First-principles data

At the PBE0-D3(BJ)//ωB97X-D3(BJ) level, ZrClI₃ + HI → ZrI₄ + HCl (gas-phase protonolysis) (remark: the same calculation in ωB97M-V missed its lab check on activation energies) shows an activation enthalpy at 298 K relative to the separated reactants on the singlet surface of 20.6 kJ mol⁻¹.

According to ωB97M-V//ωB97X-D3(BJ), the homogeneous gas reaction ScBr₃ + CH₃ → ScBr₂ + CH₃Br (abstraction route) (remark: this method missed its lab check on activation energies; the saddle lies below the separated products) has a 298 K activation enthalpy for the doublet channel measured from the separated-reactant asymptote of 73.1 kJ mol⁻¹.

At the PBE0-D3(BJ)//ωB97X-D3(BJ) level, the gas-phase ligand exchange Ti(CH3)Cl3 + Al(N(CH3)2)3 → Ti(N(CH3)2)Cl3 + Al(N(CH3)2)2(CH3) (remark: not checked against measurements) shows an activation enthalpy at 298 K relative to the separated reactants on the singlet surface of -18.4 kJ mol⁻¹.

At the PW6B95-D3(BJ)//ωB97X-D3(BJ) level, the exchange of ligands between VOCl₃(g) and SiH₃N(CH₃)₂(g) producing VO(N(CH₃)₂)Cl₂(g) and SiH₃Cl(g) (remark: not checked against measurements) shows an activation enthalpy at 298 K relative to the separated reactants on the singlet surface of 15.2 kJ mol⁻¹.

According to r2SCAN-D4//ωB97X-D3(BJ), Si(OCH₃)₂(OH)₂ + H₂O → Si(OCH₃)(OH)₃ + CH₃OH (gas-phase protonolysis) (remark: the same calculation in ωB97M-V missed its lab check on activation energies) has an activation enthalpy at 298 K relative to the separated reactants on the singlet surface of 64.2 kJ mol⁻¹.

According to ωB97M-V//ωB97X-D3(BJ), the reaction of SiH₂I₂ with Si₂Cl₆ to form SiHI₂SiCl₃ and SiHCl₃ in the gas phase (remark: not checked against measurements) has an activation enthalpy at 298 K relative to the separated reactants on the singlet surface of 267.2 kJ mol⁻¹.

At the r2SCAN-D4//ωB97X-D3(BJ) level, the bimolecular gas-phase insertion step SiF₂ + Ti(CH₃)Cl₃ → Ti(SiClF₂)(CH₃)Cl₂ (remark: the same calculation in ωB97M-V missed its lab check on activation energies) shows an activation enthalpy at 298 K relative to the separated reactants on the singlet surface of -15.5 kJ mol⁻¹.

At the r2SCAN-D4//ωB97X-D3(BJ) level, Rh(CH₃O)₂Cl + CH₃OH → Rh(CH₃O)₃ + HCl (gas-phase protonolysis) (remark: the same calculation in ωB97M-V missed its lab check on activation energies; the saddle lies below the separated products) shows an activation enthalpy at 298 K relative to the separated reactants on the singlet surface of 34.4 kJ mol⁻¹.

At the PBE0-D3(BJ)//ωB97X-D3(BJ) (ωB97X-V for some structures) level, WH₂(O)Cl₂ + H₂ → WH₃(O)Cl + HCl (gas-phase protonolysis) (remark: the same calculation in ωB97M-V missed its lab check on activation energies) shows an activation enthalpy at 298 K relative to the separated reactants on the singlet surface of 95.5 kJ mol⁻¹.

According to ωB97M-V//ωB97X-D3(BJ), the bimolecular gas-phase exchange GeH₃Cl + BH₃ → GeH₄ + BH₂Cl (remark: not checked against measurements) has an activation enthalpy at 298 K relative to the separated reactants on the singlet surface of 39.7 kJ mol⁻¹.

According to PBE0-D3(BJ)//ωB97X-D3(BJ), the gas-phase oxidative addition of N₂H₄ to IrCl₃ to form Ir(NH₂)₂Cl₃ (remark: the same calculation in ωB97M-V missed its lab check on activation energies; strong spin-orbit coupling is left out) has a ΔH‡(298 K) relative to separated reactants on the triplet surface of -44.5 kJ mol⁻¹.

According to PBE0-D3(BJ)//ωB97X-D3(BJ), the gas-phase ligand exchange Ta(CH3O)2(CH3)3 + Al(CH3)3 → Ta(CH3O)(CH3)4 + Al(CH3O)(CH3)2 (remark: not checked against measurements; the saddle lies below the separated products) has an activation enthalpy at 298 K relative to the separated reactants on the singlet surface of 15.3 kJ mol⁻¹.

At the PW6B95-D3(BJ)//ωB97X-D3(BJ) level, the gas-phase insertion Ti(CH3)2Cp2 + SiF2 → Ti(SiF2CH3)(CH3)Cp2 (remark: the same calculation in ωB97M-V missed its lab check on activation energies) shows an activation enthalpy at 298 K relative to the separated reactants on the singlet surface of -11.9 kJ mol⁻¹.

According to r2SCAN-D4//ωB97X-D3(BJ), the gas-phase ligand exchange Rh(hfac)(CO)2 + SiH2Cl2 → RhH(CO)2 + SiHCl2OC(CF3)(CHC(CF3)(O)) (hfac: hexafluoroacetylacetonate) (remark: not checked against measurements; the saddle lies below the separated products) has an activation enthalpy at 298 K relative to the separated reactants on the singlet surface of 80.9 kJ mol⁻¹.

At the r2SCAN-D4//ωB97X-D3(BJ) level, the gas-phase protolysis Rh(EtCp)(CO)2 + HCOOH → Rh(HCOO)(CO)₂ + EtCpH (EtCpH: 1-ethylcyclopentadiene) (remark: the same calculation in ωB97M-V missed its lab check on activation energies; the saddle lies below the separated products; part of the path wasn't followed, so the barrier may be higher) shows an activation enthalpy at 298 K relative to the separated reactants on the singlet surface of 63.3 kJ mol⁻¹.

According to ωB97M-V//ωB97X-D3(BJ), the gas-phase protolysis Nb((CH3)3CN)(N(CH3)2)3 + (CH3)3CNH2 → Nb((CH3)3CNH)((CH3)3CN)(N(CH3)2)2 + HN(CH3)2 (remark: this method missed its lab check on activation energies) has an activation enthalpy at 298 K relative to the separated reactants on the singlet surface of 14.1 kJ mol⁻¹.